crystal, system, method, remark, result
SiHCl3 on Si-terminated NbSi2(10-12) with a preadsorbed CH3 density of 7.8 × 10¹⁴ cm⁻², supercell area of 1.53 nm², rev-vdW-DF2, the surface itself rearranges; may include a further rebuilding of the surface, "net Bader charge of the adsorbate -0.02 e; work function change upon adsorption, ΔΦ 0.19 eV; highest-frequency harmonic mode of the adsorbate 2204 cm⁻¹"
"SiH2I2 adsorbate on RhSi(011) in the MnP structure type (axis setting b < a < c), Si-terminated and precovered with 8.2 I atoms per nm²", supercell area of 1.58 nm², rev-vdW-DF2, -, "net Bader charge of the adsorbate 0.02 e; work function change upon adsorption, ΔΦ -0.17 eV; highest-frequency harmonic mode of the adsorbate 2195 cm⁻¹"
atomic I adsorbed on Ru(0001) precovered with 1.3 cod per nm², "1.59 nm² cell, cod: 1,5-cyclooctadiene", rev-vdW-DF2, -, "net Bader charge of the adsorbate -0.23 e; work function change upon adsorption, ΔΦ -0.04 eV; highest-frequency harmonic mode of the adsorbate 121 cm⁻¹"
TaH(NH3)Cp2 adsorbed on N-terminated ε-TaN(10-11), -, rev-vdW-DF2, "an adsorbate's ring lies on the surface, and has nearly left its metal", net Bader charge of the adsorbate -0.59 e; work function shift on adsorption at 1 adsorbate per 1.96 nm² -1.02 eV; highest-frequency harmonic mode of the adsorbate 3442 cm⁻¹
"Ru/Si-terminated CsCl-type RuSi(110) precovered with 12.3 F per nm², with SiCl2F adsorbed", supercell area of 0.97 nm², rev-vdW-DF2, the surface itself rearranges; the layer rearranges into a lower form than its reference; an adsorbed state may be short-lived; the layer has a lower arrangement that the search missed; may include a further rebuilding of the surface, "net Bader charge of the adsorbate 0.03 e; work function change upon adsorption, ΔΦ -0.06 eV; highest-frequency harmonic mode of the adsorbate 819 cm⁻¹"
atomic C adsorbed on Mo(110) precovered with 8.9 Cl per nm², 1.12 nm² cell, rev-vdW-DF2, "the surface itself rearranges; the layer rearranges into a higher form than its reference, and a lower one may exist", "net Bader charge of the adsorbate -1.32 e; work function change upon adsorption, ΔΦ 0.07 eV; highest-frequency harmonic mode of the adsorbate 735 cm⁻¹"
H2O on acac-precovered Ir(211) (1.6 acac/nm²), "1.82 nm² cell, acac: acetylacetonate", rev-vdW-DF2, the layer rearranges into a lower form than its reference; the search may have missed a lower arrangement of the layer, "net Bader charge of the adsorbate 0.10 e; work function change upon adsorption, ΔΦ -0.12 eV; highest-frequency harmonic mode of the adsorbate 3466 cm⁻¹"
Al(C2H5)3I on the Al/Cu-terminated (101) facet of the θ phase of CuAl2, -, rev-vdW-DF2, -, net Bader charge of the adsorbate -0.72 e; work function shift on adsorption at 1 adsorbate per 1.41 nm² 0.00 eV; highest-frequency harmonic mode of the adsorbate 2991 cm⁻¹
Cu(CF3C(O)CC(CF3)O)(vtms) adsorbed on Al/Cu-terminated η2-CuAl(001) (axes b < c < a), "vtms: vinyltrimethylsilane, SiC5H12", rev-vdW-DF2, -, net Bader charge of the adsorbate -2.86 e; work function shift on adsorption at 1 adsorbate per 1.48 nm² 0.53 eV; highest-frequency harmonic mode of the adsorbate 3032 cm⁻¹
adsorbed Co(CO)3(NO) on Si-terminated CoSi2(111) carrying 5.4 pre-adsorbed N per nm², supercell area of 1.12 nm², rev-vdW-DF2, "the surface itself rearranges; the layer rearranges into a higher form than its reference, and a lower one may exist; the layer has a lower arrangement that the search missed; may include a further rebuilding of the surface; the layer is metastable", "net Bader charge of the adsorbate -1.70 e; work function change upon adsorption, ΔΦ 0.08 eV; highest-frequency harmonic mode of the adsorbate 2066 cm⁻¹"
SiH3CH3 on Si-terminated Mo3Si(110) with a preadsorbed PF3 density of 3.7 × 10¹⁴ cm⁻², supercell area of 1.35 nm², rev-vdW-DF2, "the layer rearranges into a higher form than its reference, and a lower one may exist", "net Bader charge of the adsorbate -0.19 e; work function change upon adsorption, ΔΦ -0.29 eV; highest-frequency harmonic mode of the adsorbate 3063 cm⁻¹"
Ti(CH3) on Al-terminated Al3Ti(110) with a preadsorbed Al(CH3) density of 5.7 × 10¹⁴ cm⁻², supercell area of 1.4 nm², rev-vdW-DF2, the layer has a lower arrangement that the search missed; the search may have missed a lower arrangement of the layer, "net Bader charge of the adsorbate 0.16 e; work function change upon adsorption, ΔΦ -0.23 eV; highest-frequency harmonic mode of the adsorbate 2984 cm⁻¹"
Al(N(CH3)3) adsorbed on Rh(111) precovered with 9.9 AlCl per nm², supercell area of 1.01 nm², rev-vdW-DF2, "the surface itself rearranges; the layer rearranges into a higher form than its reference, and a lower one may exist; an adsorbed state may be short-lived", "net Bader charge of the adsorbate 2.11 e; work function change upon adsorption, ΔΦ -1.54 eV"
Ni(Me-amd)2 adsorbed on Ni/Si-terminated NiSi(111) precovered with 2.6 N(CH3)2 per nm², "1.54 nm² cell, Me-amd: N,N'-dimethylacetamidinate", rev-vdW-DF2, "the surface itself rearranges; a bond is so stretched that an adsorbate may be little more than its pieces; the layer rearranges into a higher form than its reference, and a lower one may exist", "net Bader charge of the adsorbate -1.46 e; work function change upon adsorption, ΔΦ -0.98 eV; highest-frequency harmonic mode of the adsorbate 3076 cm⁻¹"
SiH2I adsorbed on Si-terminated tetragonal MoSi2(112) precovered with 3.6 (Cp) per nm², supercell area of 1.65 nm², rev-vdW-DF2, "the layer rearranges into a higher form than its reference, and a lower one may exist; the search may have missed a lower arrangement of the layer", "net Bader charge of the adsorbate -0.09 e; work function change upon adsorption, ΔΦ 0.07 eV; highest-frequency harmonic mode of the adsorbate 2194 cm⁻¹"
SiCH3 adsorbed on Ni-terminated δ-Ni2Si(100) (axes b < a < c) precovered with 2.9 PF3 per nm², supercell area of 1.05 nm², rev-vdW-DF2, -, "net Bader charge of the adsorbate 0.43 e; work function change upon adsorption, ΔΦ -0.21 eV; highest-frequency harmonic mode of the adsorbate 3049 cm⁻¹"